With HSE06, we obtain for triclinic Ta2NiBr12 (space group P-1) a largest local magnetic moment (spin contribution) of 1.642 Bohr magnetons. Calculations on tetragonal AlFeLa2O6 (space group P4/mmm) with LAK yield a largest local magnetic moment (spin contribution) of 4.164 Bohr magnetons. Calculations on orthorhombic CoZnO2 (space group Pmmm) with PBEsol+U yield a largest local magnetic moment (spin contribution) of 2.668 Bohr magnetons. Calculations on Gd2CN2O2 (space group P-3m1) (on the lattice of Nd2CN2O2) with GGA-PBEsol yield a largest local magnetic moment (spin contribution) of 6.783 Bohr magnetons.